Calculated properties

With HSE06, we obtain for polar orthorhombic (Pca21) Hf0.5Zr0.5O2 with Sr on 3.12% of the cation sites, compensating vacancies on 1.56% of the O sites and uncompensated vacancies on 3.12% of the O sites (stress-free, one quasi-random Zr16Hf15SrO61 cell, single domain, axis 1 the long one and 3 along the polarization as counted from fluorite) (remark: not checked against measurements) an elastic constant C44 of 85 GPa, an elastic constant C55 of 73 GPa and an elastic constant C66 of 114 GPa.

Calculations on Hf on Zr's site next to Ta on Zr's site in monoclinic ZrO2 (P21/c) (charge 0, spin 1/2, about C1 symmetry, nucleus: Zr with 7 O at 2.05 to 2.29 Å, 3.44 Å from the atom with the most spin) with DD-PBE0 on HSE06 geometries (remark: hardly checked against measurements for such a metal; the isotropic part lacks core polarization) yield an axial ⁹¹Zr hyperfine coupling b (A∥ = a + 2b) of 0.69 MHz.